Formula  Symmetry  Theory  Result
monoclinic strontium lanthanum silver telluride (SrLaAgTe₃)  P2₁/m  r2SCAN+rVV10  electron mass (along b) 0.31 m_e; electron mass (at 2° from a) 0.37 m_e; electron mass (at 2° from the normal to the ab plane) 6.8 m_e
trigonal BrCl₃H₂Sc₂  P3m1  r2SCAN+rVV10  electron mass (in the ab plane) 4.0 m_e; electron mass (along c) 9.0 m_e
rhombohedral GeNa₈O₁₈Si₆  R-3m  r²SCAN  electron mass (in the ab plane) 0.48 m_e; electron mass (along c) 0.52 m_e
triclinic C₅H₁₁F₃N₂  P-1  r2SCAN+rVV10  electron mass (at 18° from [110]) 3.3 m_e; electron mass (at 12° from [011]) 5.6 m_e; electron mass (at 24° from the normal to the bc plane) 8.8 m_e
monoclinic barium platinum americium oxide (Ba₂PtAmO₆)  C2/m  r²SCAN  electron mass (along b) 2.0 m_e; electron mass (along [101]) 5.2 m_e
monoclinic F₇K₃N₂O₆Sb₂  C2/m  r²SCAN  electron mass (along b) 1.1 m_e
Rb3Mo2Cl9  P63/mmc  r2SCAN+U+rVV10  electron mass (in the ab plane) 2.2 m_e; electron mass (along c) 30 m_e
rhombohedral strontium calcium silver bromide (SrCaAg₂Br₆)  R3  r2SCAN+rVV10  electron mass (in the ab plane) 0.37 m_e; electron mass (along c) 0.34 m_e
PbV2Cl6  P-31m  r2SCAN+U+rVV10  electron mass (in the ab plane) 1.6 m_e; electron mass (along c) 0.86 m_e
orthorhombic calcium gallium oxide (CaGa₄O₇)  Pmn2₁  r²SCAN  electron mass (along c) 0.37 m_e; electron mass (along b) 0.38 m_e; electron mass (along a) 0.39 m_e
trigonal O₆PoPtSr  P312  r²SCAN  electron mass (in the ab plane) 1.5 m_e; electron mass (along c) 0.86 m_e
tetragonal Cu₂GeMnTe₄  I-42m  r2SCAN+rVV10  electron mass (in the ab plane) 0.34 m_e; electron mass (along c) 0.39 m_e
monoclinic sodium lanthanum bismuth sulfide (Na₃LaBi₂S₆)  C2/m  r²SCAN  electron mass (along a) 0.56 m_e; electron mass (along b) 0.56 m_e; electron mass (normal to the ab plane) 24 m_e
tetragonal hafnium titanium oxide (HfTiO₄)  I-4m2  r²SCAN  electron mass (in the ab plane) 0.63 m_e; electron mass (along c) 23 m_e
monoclinic thallium neptunium telluride (Tl₄NpTe₄)  C2/m  r2SCAN+rVV10  electron mass (at 22° from [101]) 3.1 m_e; electron mass (along b) 3.5 m_e; electron mass (at 3° from [10−1]) 7.9 m_e
monoclinic sodium uranium iodide (NaUI₄)  C2/m  r2SCAN+rVV10  electron mass (along b) 0.44 m_e; electron mass (at 7° from a) 1.1 m_e; electron mass (at 7° from the normal to the ab plane) 11 m_e